Simulation summary

[the filling of voids (a learned potential's choice of filling)] Co6Sn2B (space group Fm-3m): hydrogen uptake in atoms per formula unit = 1